rSCAN run on WMoS4, two-dimensional (2D) nanosheet finished: ionization potential (IP) = 6.05 eV
PBE+D3(BJ) run on CdSnBr6, two-dimensional (2D) nanosheet finished: ionization potential (IP) = 6.85 eV
GGA-PBEsol run on Al3Se2S, two-dimensional (2D) nanosheet (remark: doubtful) finished: ionization potential (IP) = 5.63 eV
GGA-PBEsol run on Mo2S3Se, sheet, -1.5% uniaxial strain along a shortest lattice vector (remark: doubtful) finished: ionization potential (IP) = 5.56 eV